crystal, case, method, remark, result
reaction Ni(acac)* → Ni* + acac* on Al/Ni-terminated NiAl(110) precovered with 6.4 O per nm², "0.94 nm² cell, acac: acetylacetonate", RPBE//rev-vdW-DF2, this method puts whole depositions too far uphill; the surface itself rearranges; the search may have missed a lower arrangement of the layer, reaction energy for separately adsorbed reactants and products 0.74 eV
anatase TiO2(001) ALD starting surface with 4.7 terminal hydroxyls (OH) per nm², "reaction O-H* + Hf(NMe2)4 → O-Hf(NMe2)3* + HNMe2 (first ligand exchange), 1.28 nm² cell", RPBE//r²SCAN+rVV10, "not checked against measurements; charge probably enters the slab's conduction band, so it's sensitive to the k-mesh and method", E_rxn at the most stable site found (separated products vs. separated reactants) -0.54 eV